When In$_{3}$AlN$_{3}$As (space group #156) is calculated with optB86b-vdW, the D(E) averaged from about 0.4 eV below to about 0.4 eV above E$_{F}$ is 0.072 states/eV per atom.
We ran r2SCAN on a neutral Cu interstitial in Au6CuInSn8 (space group P-3m1) (48-atom cell) and found that its D(E) averaged from about 0.4 eV below to about 0.4 eV above E$_{F}$ is 0.344 states/eV per atom.
We ran N12 on Se$_{Te}$ (site 2 of 2) in palladium ditelluride (PdTe$_{2}$) (space group #62) (1 out of 16) and found that its D(E) averaged from about 0.4 eV below to about 0.4 eV above E$_{F}$ is 0.464 states/eV per atom.
We ran TASK on neutral O$_{i}$ in Y$_{2}$ScAu$_{2}$ (space group #127) (calculated in a cell of 30 atoms) and found that its D(E) averaged from about 0.4 eV below to about 0.4 eV above E$_{F}$ is 0.916 states/eV per atom.
We ran r2SCAN+rVV10 on neutral Ni$_{Pt}$ in PtNi$_{3}$ (space group #65) (calculated in a cell of 32 atoms) and found that its D(E) averaged from about 0.4 eV below to about 0.4 eV above E$_{F}$ is 1.099 states/eV per atom, its spin polarisation near the Fermi level is -72.87 %, its net spin magnetization integrated over the cell is 22.6 μ_B and its maximum local spin moment is 0.875 μ_B.
We ran PBEsol on neutral B$_{i}$ in La$_{2}$Pd$_{6}$B (space group #164) (calculated in a cell of 27 atoms) and found that its D(E) averaged from about 0.4 eV below to about 0.4 eV above E$_{F}$ is 0.299 states/eV per atom.
When Ag2CuSbTe4 (space group I-42m) is calculated with AM05, the D(E) averaged from about 0.4 eV below to about 0.4 eV above E$_{F}$ is 0.477 states/eV per atom.
When Sn$_{Al}$ (site 1 of 3) in Cu$_{4}$ZnAl$_{3}$ (space group #51) (1 out of 12) is calculated with HSE03, the D(E) averaged from about 0.4 eV below to about 0.4 eV above E$_{F}$ is 0.190 states/eV per atom.
When Co$_{Au}$ in TiAu$_{4}$ (space group #12) (1 out of 24) is calculated with vdW-DF-cx, the D(E) averaged from about 0.4 eV below to about 0.4 eV above E$_{F}$ is 0.445 states/eV per atom.
When Pt$_{Pd}$ in cubic antiperovskite copper palladium nitride (1 out of 8) is calculated with HSE06, the D(E) averaged from about 0.4 eV below to about 0.4 eV above E$_{F}$ is 0.061 states/eV per atom.
We ran PBEsol on Ni$_{Co}$ in CoCu$_{6}$Al (space group #47) (1 out of 4) and found that its D(E) averaged from about 0.4 eV below to about 0.4 eV above E$_{F}$ is 0.476 states/eV per atom, its spin polarisation near the Fermi level is -7.88 %, its net spin magnetization integrated over the cell is 0.724 μ_B and its maximum local spin moment is 1.233 μ_B.
When Si$_{8}$C$_{7}$Ge (space group #25) is calculated with r2SCAN-L, the D(E) averaged from about 0.4 eV below to about 0.4 eV above E$_{F}$ is 0.065 states/eV per atom.
We ran r2SCAN on Ti$_{2}$TaNb$_{3}$Mo$_{10}$ (space group #47) and found that its D(E) averaged from about 0.4 eV below to about 0.4 eV above E$_{F}$ is 0.780 states/eV per atom and its ΔH$_{mix}$ relative to TiTa$_{2}$Mo$_{5}$ (I4/mmm) and TiNb$_{2}$Mo$_{5}$ (I4/mmm) is -0.308 meV per atom.
We ran PBEsol on Cd$_{In}$ in Zr$_{4}$InGe (space group #124) (doped with 12.5% cadmium) (remark: doubtful) and found that its D(E) averaged from about 0.4 eV below to about 0.4 eV above E$_{F}$ is 0.843 states/eV per atom.
When a neutral H interstitial in Hf5ZrC6 (space group P-3m1) (36-atom cell) is calculated with rMS-RPBEl, the D(E) averaged from about 0.4 eV below to about 0.4 eV above E$_{F}$ is 0.135 states/eV per atom.
We ran r2SCAN+rVV10 on Cu2Ru3O8 (space group C2/m) and found that its D(E) averaged from about 0.4 eV below to about 0.4 eV above E$_{F}$ is 0.470 states/eV per atom, its spin polarisation near the Fermi level is -34.87 % and its maximum local spin moment is 1.136 μ_B.